a two-atom system of uncharged C and As in free space (lowest state found, referenced to the free atoms) was studied in scalar-relativistic Hartree-Fock (remark: not checked against measurements), where its interaction energy (0.9 Å apart) equals 56.31 eV, its interaction energy (1 Å apart) equals 34.07 eV, its interaction energy (1.1 Å apart) equals 19.40 eV, its interaction energy (1.2 Å apart) equals 10.04 eV, its interaction energy (1.3 Å apart) equals 4.322 eV and its interaction energy (1.4 Å apart) equals 1.021 eV.